| Formula | System | Method | Remark | Result |
|---|---|---|---|---|
| gaseous AsH2(NEtMe) | name: (ethylmethylamino)arsine | binary-encounter-Bethe (BEB) theory on Hartree-Fock orbitals with an ωB97M-V threshold | this method missed its lab check | maximum total EI cross section 15.0 Å² |
| gaseous AsH2(NHtBu) | name: (tert-butylamino)arsine | binary-encounter-Bethe (BEB) theory on Hartree-Fock orbitals with an ωB97M-V threshold | this method missed its lab check | maximum total EI cross section 17.4 Å² |
| gaseous HfCl3(dmp) | name: trichloro(3-dimethylaminopropyl)hafnium | binary-encounter-Bethe (BEB) theory on G0W0 levels//ωB97X-D3(BJ) | not checked against measurements | maximum total EI cross section 31.3 Å²; incident electron energy at maximum ionization cross section 71 eV |
| gaseous SiH3(nBu) | name: butylsilane | binary-encounter-Bethe (BEB) theory on Hartree-Fock orbitals with an ωB97M-V threshold | this method missed its lab check | maximum total EI cross section 14.9 Å² |
| gaseous TeMe(NCO) | name: (isocyanato)(methyl)tellurium | binary-encounter-Bethe (BEB) theory on G0W0 levels//ωB97X-D3(BJ) | this method missed its lab check | maximum total EI cross section 12.9 Å² |
| gaseous RuCl3(OH) | name: trichloro(hydroxo)ruthenium | binary-encounter-Bethe (BEB) theory on G0W0 levels//ωB97X-D3(BJ) | not checked against measurements | maximum total EI cross section 17.4 Å²; incident electron energy at maximum ionization cross section 74 eV |
| gaseous Sc(vinyl)3 | name: trivinylscandium | binary-encounter-Bethe (BEB) theory on Hartree-Fock orbitals with an ωB97M-V threshold | not checked against measurements | maximum total EI cross section 18.6 Å²; incident electron energy at maximum ionization cross section 70 eV |
| gaseous InMe2(NCO) | name: (isocyanato)dimethylindium | binary-encounter-Bethe (BEB) theory on Hartree-Fock orbitals with an ωB97M-V threshold | this method missed its lab check | maximum total EI cross section 13.7 Å² |
| gaseous Sn(allyl) | name: (allyl)tin | binary-encounter-Bethe (BEB) theory on Hartree-Fock orbitals with an ωB97M-V threshold | this method missed its lab check | maximum total EI cross section 12.5 Å² |
| gaseous OsO2 | name: osmium dioxide | binary-encounter-Bethe (BEB) theory on G0W0 levels//ωB97X-D3(BJ) | not checked against measurements | maximum total EI cross section 8.32 Å²; incident electron energy at maximum ionization cross section 86 eV |
| gaseous Ru(acac)(CO) | name: (acetylacetonato)(carbonyl)ruthenium | binary-encounter-Bethe (BEB) theory on G0W0 levels//ωB97X-D3(BJ) | not checked against measurements | maximum total EI cross section 26.2 Å²; incident electron energy at maximum ionization cross section 79 eV |
| gaseous AlMe(CF3) | name: methyl(trifluoromethyl)aluminium | binary-encounter-Bethe (BEB) theory on Hartree-Fock orbitals with an ωB97M-V threshold | this method missed its lab check | maximum total EI cross section 9.87 Å² |
| gaseous Ga(OMe)2 | name: dimethoxogallium | binary-encounter-Bethe (BEB) theory on G0W0 levels//ωB97X-D3(BJ) | this method missed its lab check | maximum total EI cross section 13.0 Å² |
| gaseous ZnCl(OSiH3) | name: chloro(siloxo)zinc | binary-encounter-Bethe (BEB) theory on G0W0 levels//ωB97X-D3(BJ) | this method missed its lab check | maximum total EI cross section 11.5 Å² |
| gaseous CrO(OH) | name: hydroxooxochromium | binary-encounter-Bethe (BEB) theory on G0W0 levels//ωB97X-D3(BJ) | not checked against measurements | maximum total EI cross section 7.50 Å²; incident electron energy at maximum ionization cross section 96 eV |
| gaseous GeCl3(NSi2H6) | name: trichloro(disilylamino)germane | binary-encounter-Bethe (BEB) theory on G0W0 levels//ωB97X-D3(BJ) | this method missed its lab check | maximum total EI cross section 23.2 Å² |
| gaseous Co(CO)(NO)(CNMe) | name: carbonyl(methyl isocyanide)(nitrosyl)cobalt | binary-encounter-Bethe (BEB) theory on Hartree-Fock orbitals with an ωB97M-V threshold | not checked against measurements; its ionization threshold is unsure; spin-contaminated | maximum total EI cross section 14.0 Å²; incident electron energy at maximum ionization cross section 96 eV |
| gaseous GaMeBr2 | name: dibromo(methyl)gallium | binary-encounter-Bethe (BEB) theory on G0W0 levels//ωB97X-D3(BJ) | this method missed its lab check | maximum total EI cross section 14.4 Å² |